| Compound | Case | Theory | Remark | Stable charge state at the VBM of GaN [e] | Stable charge q at the GaN conduction-band edge Fermi level position [e] |
|---|---|---|---|---|---|
| H interstitial near SiO2 on both polar faces of GaN | depth 1.2 Å in GaN from interface 1 between Ga-face (0001) GaN and SiO2, coordinated by 1 N at q = +1, by 1 Ga at q = -1 | TASK | one site in one model; shallow levels aren't counted; its depth differs with its charge | 1 | -1 |
| substitutional O on the site of a threefold N with three Ga neighbours, near an interface of Si3N4 on polar GaN | interface 2 (Si3N4 on N-polar GaN(000-1)), 1.1 Å into the GaN | HSE | one site in one model; shallow levels aren't counted; the carrier is trapped on other atoms nearby | 1 | 0.00 |